Simulation summary

According to HISS+SOC, BaSeO4 (I41/amd) (on the lattice of SrSeO4) has a theoretical energy band gap of 7.59 eV.
According to GGA-PBEsol, tetragonal PbHg2MgTe4 (No. 82) has a lattice parameter a of 6.682 Å, a length of lattice vector c of 13.27 Å, a crystal density of 6.407 g/cc, a ⟨dNN⟩ of 2.849 Å and an average distance d_avg from Te to the 4 nearest atoms of 2.892 Å.
At the GGA-PBEsol level, trigonal CdPb5Se3Te3 (No. 156) shows a minimum optical phonon frequency ω_min at the Γ point (imaginary modes negative) of 17.08 cm⁻¹.
At the GGA-PBEsol level, HfTiMoCo (P4mm) shows a C12 of 171.4 GPa, a C13 of 117.1 GPa, a C33 of 281.2 GPa, a C44 of 54.69 GPa, a maximum spin magnetic moment on a single atom of 0.210 μ_B and a VRH Poisson's ratio of 0.356.